Os₂P (Fm-3m, cubic)
functional: GGA-PBE
total magnetic moment per atom: 0.0 Bohr magnetons per atom

In₂CrGeO₈ (Amm2, orthorhombic)
functional: r²SCAN
total magnetic moment per atom: 0.0 Bohr magnetons per atom